Calculated properties

crystal	space group	system	theory	remark	surface energy per unit area [J/m^2]
tetragonal Ge2 N1 Y4(0 0 1) slab	I4/mmm, no. 139	7.5 Å film	PBEsol	-	0.91
monoclinic Ag1 Mn1 O2(0 1 0) slab	C2/m, no. 12	8.6 Å film	PBEsol	not the ground state	1.01
tetragonal C2 Si1 Ti1(1 0 0) slab	P-4m2, no. 115	14.3 Å film	MS-PBEl	doubtful: it includes the strain energy of another functional's geometry	1.95
Hf5CN4	C2/m	(110) surface, 12.1 Å film	PBEsol	-	2.98
tetragonal Al3 Au1 Y4(1 1 0) slab	P4/mmm, no. 123	12.6 Å film	r2SCAN	-	1.12
orthorhombic Hf2 Mo1 Si2 Ta1(1 1 0) slab	Pmc2_1, no. 26	9.7 Å film	PBEsol	-	3.06
tetragonal Pt1 V2(1 0 1) slab	I4/mmm, no. 139	12.9 Å film	GAM	doubtful: it includes the strain energy of another functional's geometry	2.78
monoclinic Cd1 Cu2 Ge1 S3 Te1(0 1 0) slab	Cm, no. 8	4.0 Å film	PET-OMAD-S+D3(BJ) (machine-learned potential)	-	0.75
tetragonal Ru2 W1 Zn1(1 1 0) slab	P4/mmm, no. 123	8.6 Å film	PBEsol	-	2.61
monoclinic strontium tellurate(0 1 0) slab	P2/c, no. 13	12.1 Å film	TPSS	doubtful: it includes the strain energy of another functional's geometry	0.34
PdAu2Sn4	C2/m	(010) surface, 8.3 Å film	vdW-DF3-opt2	doubtful: it includes the strain energy of another functional's geometry	0.93
Cs2CuAuI6	I4/mmm	(100) surface, 4.0 Å film	HSE06	-	0.08